AgBiO2 [Pmc21] by GGA-PBE => reciprocal of the direction-averaged inverse hole effective mass 1.074 m_e
tetragonal Hf₂ZrBa₃O₉ [P4/mmm, tetragonal], +1% (001) biaxial strain by r²SCAN (remark: doubtful) => reciprocal of the direction-averaged inverse hole effective mass 1.287 m_e
rhombohedral ordered Ga₁.₅Al₀.₅O₃ [R32, rhombohedral], cell parameters taken from In₃AlO₆ by GGA-PBEsol (remark: doubtful) => reciprocal of the direction-averaged inverse hole effective mass 1.665 m_e
monoclinic ordered AgTa₀.₅Nb₀.₅O₃ [C2, monoclinic] by GGA-PBEsol => reciprocal of the direction-averaged inverse hole effective mass 1.509 m_e
GaAs, -1% (110) biaxial strain by TASK => reciprocal of the direction-averaged inverse hole effective mass 0.160 m_e [measured: unstrained GaAs (zincblende, F-43m): hole mass 0.45 m_e]
calcite-type GaBO₃ [R3̄c, rhombohedral] by GGA-PBE (remark: doubtful) => reciprocal of the direction-averaged inverse hole effective mass 1.422 m_e
α-Rh₂O₃, +1% (101̄0) biaxial strain by GGA-PBE => reciprocal of the direction-averaged inverse hole effective mass 2.370 m_e, energy relative to the unstrained structure 2.048 meV per atom, mean in-plane stress σ∥ (positive = tensile) 2.983 GPa
GeSi3 [P3m1], +2.4% biaxial strain in the (0001) plane by GGA-PBE => reciprocal of the direction-averaged inverse hole effective mass 0.167 m_e, energy relative to the unstrained structure 14.97 meV per atom, mean in-plane stress σ∥ (positive = tensile) 4.504 GPa